DFT results

CuGaCd (#47)
functional: DFT (LDA)
density of states within about 0.2 eV of the Fermi level: 0.307 states/eV per atom
mean Fermi velocity: 10.60 10⁵ m/s